DFT results

formula, symmetry, system, functional, remark, result
Ba2CuPdSn6, "Amm2, orthorhombic", -, SOGGA11, -, N(E) within ~0.4 eV of EF 0.360 states/eV per atom; energy relative to the composition-weighted average of BaPdSn3 and BaCuSn3 in their I4mm forms -1.694 meV/atom
ScRh3B2, "P6/mmm, hexagonal", -, r2SCAN-L, -, N(E) within ~0.4 eV of EF 0.437 states/eV per atom
ordered Ba2Zn0.75Cd0.25, "C2/m, monoclinic", -, r²SCAN, -, N(E) within ~0.4 eV of EF 0.942 states/eV per atom; largest normal-mode wavenumber at the simulation cell's Brillouin-zone center 98.32 1/cm; energy relative to the composition-weighted average of Ba2Zn and Ba2Cd in their I4/mmm forms 3.005 meV/atom
LiScPt, P21/m, -, r²SCAN, -, N(E) within ~0.4 eV of EF 0.561 states/eV per atom; largest normal-mode wavenumber at the simulation cell's Brillouin-zone center 498.8 1/cm
TaO (tantalum(II) oxide), "Fm-3m, cubic", -, HSE06, -, N(E) within ~0.4 eV of EF 0.501 states/eV per atom
Ta7NbMo4, I4/mmm, -, r²SCAN, -, N(E) within ~0.4 eV of EF 0.906 states/eV per atom; largest normal-mode wavenumber at the simulation cell's Brillouin-zone center 230.5 1/cm; energy relative to the composition-weighted average of Ta2Mo and Nb2Mo in their P4/mmm forms 4.817 meV/atom
Hf4TaNbC6, C2/m, -, r2SCAN+rVV10+SOC, -, N(E) within ~0.4 eV of EF 0.230 states/eV per atom
Ca2Sn3Al, P1, -, PBEsol, -, N(E) within ~0.4 eV of EF 0.479 states/eV per atom
Zr2In, "P63/mmc, hexagonal", -, BEEF-vdW, -, N(E) within ~0.4 eV of EF 1.080 states/eV per atom
CdCrSn, "P4/nmm, tetragonal", -, TASK, -, N(E) within ~0.4 eV of EF 0.410 states/eV per atom; max. atomic spin moment ms 4.060 Bohr magnetons
Ag2C, Fm-3m, -, PBEsol, -, N(E) within ~0.4 eV of EF 0.534 states/eV per atom; largest normal-mode wavenumber at the simulation cell's Brillouin-zone center 239.5 1/cm
Ca2PtAu5Al4, "Cmmm, orthorhombic", -, HSE06, doubtful, N(E) within ~0.4 eV of EF 0.344 states/eV per atom
Ti2Ta4CN5, "P3m1, trigonal", -, LAK, -, N(E) within ~0.4 eV of EF 0.290 states/eV per atom; spin polarization P close to the Fermi level 8.27 %; max. atomic spin moment ms 0.695 Bohr magnetons
Sc2FeRu, P4/mmm, -, MS0, -, N(E) within ~0.4 eV of EF 0.607 states/eV per atom; spin polarization P close to the Fermi level -13.88 %; max. atomic spin moment ms 1.040 Bohr magnetons
Hf4TeSe3, I4mm, -, HSE06+D3(BJ), -, N(E) within ~0.4 eV of EF 0.193 states/eV per atom; energy relative to the composition-weighted average of HfTe and HfSe in their P4/nmm forms 8.787 meV/atom
CoAgNi4Ga2, I4/mmm, -, r²SCAN, -, N(E) within ~0.4 eV of EF 0.546 states/eV per atom; spin polarization P close to the Fermi level -40.77 %; largest normal-mode wavenumber at the simulation cell's Brillouin-zone center 296.6 1/cm; max. atomic spin moment ms 1.971 Bohr magnetons; energy relative to the composition-weighted average of CoNi2Ga and AgNi2Ga in their P4/mmm forms 28.06 meV/atom
MgRh2In, "R-3m, rhombohedral", -, WC, -, N(E) within ~0.4 eV of EF 0.389 states/eV per atom
ZrTe2 (zirconium(IV) telluride), "Fd-3m, cubic", in the unit cell of TiTe2, PBEsol, -, N(E) within ~0.4 eV of EF 0.359 states/eV per atom
BaPtGaSn2, "Fmm2, orthorhombic", -, OFR2, -, N(E) within ~0.4 eV of EF 0.361 states/eV per atom
Sc3GaO, "Pm-3m, cubic", -, PBEsol, -, N(E) within ~0.4 eV of EF 0.616 states/eV per atom
ZrCuAl, "Imma, orthorhombic", -, optB88-vdW, "doubtful: a missing or small moment may come from starting with too little spin, or none", N(E) within ~0.4 eV of EF 0.966 states/eV per atom; max. atomic spin moment ms 0.000 Bohr magnetons
Si5C, "P-6m2, hexagonal", uniaxially strained by -3% along [1-100], r²SCAN, -, N(E) within ~0.4 eV of EF 0.112 states/eV per atom; strain-induced change in total energy 7.390 meV/atom; σ_uniaxial (tensile > 0) -4.894 GPa
Pd10ZnIn, "C2/m, monoclinic", -, GAM, -, N(E) within ~0.4 eV of EF 1.169 states/eV per atom
Rh5Co, P4/mmm, at 1.5 GPa, PBEsol, -, N(E) within ~0.4 eV of EF 1.368 states/eV per atom; largest normal-mode wavenumber at the simulation cell's Brillouin-zone center 259.0 1/cm; max. atomic spin moment ms 1.543 Bohr magnetons